{"formula": "Te-substituted 4H-SiC (P63mc, 6.25% of Si atoms replaced, dopant density 3.0×10²¹ cm⁻³)", "case": "dopants: neutral and periodic, site: quasi-cubic, neighbors: 4 C, lattice: undoped r2SCAN, site symmetry: m, SOC: off", "xc": "r2SCAN", "remark": "not checked against measurements; its carriers are neither clearly free nor bound; the conduction band edge is ill-defined", "doping-induced shift of the lowest level of the split conduction band edge [eV]": -1.603, "spectral weight of the lowest level of the split conduction band edge [%]": 14, "energy of the second-lowest split conduction-band-edge level in the doped crystal relative to the undoped edge [eV]": -0.203, "fraction of conduction-band-edge spectral weight in the second lowest of the split levels [%]": 32, "doping-induced shift of the third-lowest sublevel of the split conduction band edge [eV]": -0.072, "spectral weight of the third-lowest level into which the conduction band edge splits [%]": 18}
{"formula": "Sb-doped 3C-SiC (F-43m) with 3.12% of the C sites substituted (1.5×10²¹ cm⁻³)", "case": "neutral dopants arranged periodically, fixed undoped r2SCAN cell, without spin-orbit interaction", "xc": "r2SCAN", "remark": "not checked against measurements", "doping-induced shift of the lowest level of the split conduction band edge [eV]": -0.517, "spectral weight of the lowest level of the split conduction band edge [%]": 31, "energy of the second-lowest split conduction-band-edge level in the doped crystal relative to the undoped edge [eV]": 0.073, "fraction of conduction-band-edge spectral weight in the second lowest of the split levels [%]": 66}
{"formula": "Ge-doped 3C-SiC (F-43m, 4.5×10²⁰ cm⁻³, 0.926% of C sites substituted)", "case": "neutral dopants arranged periodically, fixed undoped r2SCAN cell, without spin-orbit interaction", "xc": "TASK on r2SCAN geometries", "remark": "not checked against measurements", "doping-induced shift of the lowest level of the split conduction band edge [eV]": -0.070, "spectral weight of the lowest level of the split conduction band edge [%]": 33, "energy of the second-lowest split conduction-band-edge level in the doped crystal relative to the undoped edge [eV]": 0.022, "fraction of conduction-band-edge spectral weight in the second lowest of the split levels [%]": 66}
{"formula": "InGaZnO4:Sb (R3m) at a doping concentration of 7.7×10²⁰ cm⁻³ (6.25% of Zn replaced)", "case": "layered Ga/Zn ordering, periodically repeated neutral impurities of Cs symmetry, r2SCAN lattice of the pure host crystal, spin-orbit coupling not included", "xc": "LAK on r2SCAN geometries", "remark": "not checked against measurements", "doping-induced shift of the lowest level of the split conduction band edge [eV]": -0.882, "spectral weight of the lowest level of the split conduction band edge [%]": 35, "energy of the second-lowest split conduction-band-edge level in the doped crystal relative to the undoped edge [eV]": 0.361, "fraction of conduction-band-edge spectral weight in the second lowest of the split levels [%]": 64}